| compound | case | theory | remark | equilibrium trap charge state with EF at Ev of a-HfO2 [e] | most stable charge state when EF lies at the CBM of a-HfO2 [e] |
|---|---|---|---|---|---|
| interstitial H atom in the vicinity of the a-HfO2/a-Al2O3 interface | within amorphous Al2O3, 1.4 Å off interface 2, attached to 1 O in charge state q = +1, to 2 Hf in charge state q = -1 | TASK | one site in one model; shallow levels aren't counted; its depth differs with its charge | 1 | -1 |
| an O vacancy with added F near the interface of amorphous HfO2 on amorphous SiO2 | 0.3 Å into the amorphous HfO2 from interface 1 | DFT (r2SCAN) | one site in one model; shallow levels aren't counted; its depth differs with its charge | 1 | -1 |